Computed values

[r2SCAN on HSE06 geometries] 2H-aluminum nitride, Ti(Al)-O(N) complex, charge 0, spin 1, about Cs symmetry, nucleus: Al with 4 N at 1.85 to 1.90 Å, 3.19 Å from the atom with the most spin: quadrupole coupling eQVzz/h of ²⁷Al = -3.79 MHz, net spin on the atom (in its Voronoi cell) = 0.015 electrons
[HSE06 hybrid DFT] sapphire (alumina), Zr(Al)-Hf(Al) complex, charge -1, spin 1/2, about C1 symmetry, nucleus: Al with 6 O at 1.82 to 1.99 Å, 3.23 Å from the atom with the most spin: quadrupole coupling eQVzz/h of ²⁷Al = -4.44 MHz, field-gradient asymmetry η = 0.44, net spin on the atom (in its Voronoi cell) = 0.007 electrons, net s spin on the atom (in its PAW sphere) = 0.002 electrons, net d spin on the atom (in its PAW sphere) = 0.002 electrons